Calculated properties

1. BaHgGe (P63/mmc): DFT (PBEsol) calculated energy gap 0.00 eV
2. Mo4C3 (R-3m): SOGGA (remark: doubtful: it includes the strain energy of another functional's geometry) E_f -0.02 eV atom⁻¹